Task: estimate the MACE-MPA-0 (machine-learned potential) result for ordered PdPtSi0.25Ge0.75 (space group I4mm, tetragonal).
Answer: E_form -0.49 eV per atom

Q: What does HSE06 give for SrRhCoAs2 (space group I-4m2, tetragonal) (remark: doubtful: it includes the strain energy of another functional's geometry)?
A: The E_form is -0.66 eV per atom.

Task: estimate the r2SCAN+rVV10+SOC result for a sheet of Hf2ZrNbS8 (space group Pm) (1 layer).
Answer: E_form -1.62 eV per atom

Task: estimate the LDA result for Mn3C2 (space group R-3c, rhombohedral) (remark: doubtful: it includes the strain energy of another functional's geometry).
Answer: E_form -0.01 eV per atom

Task: estimate the r2SCAN+SOC result for Sc4C2Bi (space group R-3m, rhombohedral) (remark: doubtful: it includes the strain energy of another functional's geometry).
Answer: E_form -0.70 eV per atom

Q: What does OFR2 give for Nb3VRh4In2 (space group Amm2, orthorhombic) (remark: doubtful: it includes the strain energy of another functional's geometry)?
A: The E_form is -0.35 eV per atom.

Task: estimate the OFR2 result for Nb6Mo5Rh (space group Immm, orthorhombic) (remark: doubtful: it includes the strain energy of another functional's geometry).
Answer: E_form -0.19 eV per atom

Task: estimate the HSE06 result for FeZn2 (space group Cmcm, orthorhombic) (remark: doubtful: it includes the strain energy of another functional's geometry).
Answer: E_form -0.01 eV per atom